Simulation summary

With HSE06 hybrid DFT, we obtain for Ti3RhPt2 in P4/mmm a calculated band gap Eg of 0.00 eV. With DFT (PBEsol), we obtain for Ba2Ni3Ga in Pmm2 a softest optical mode frequency at q = 0 (negative if unstable) of 62.76 cm^-1.